Computed values

orthorhombic Ti₂HfVGe₄Si₄ (C222, orthorhombic) by DFT (PBEsol) => average distance from Hf to its 10 nearest neighbors 2.774 Å